Computed values

Task: estimate the DFT (PBEsol) result for vacancy-ordered double perovskite cesium hexachlorohafnate (+3% biaxial strain parallel to (110)).
Answer: strain energy 2.880 meV atom⁻¹ and average in-plane stress (σ_xx + σ_yy)/2 (tensile > 0) 0.566 GPa